Computed values

Ge2HfSi3N8 (Pm) / LAK (remark: doubtful: it includes the strain energy of another functional's geometry) / E_mix (ref. GeSi2N4 and GeHf2N4, both P21/m) 95.43 meV/atom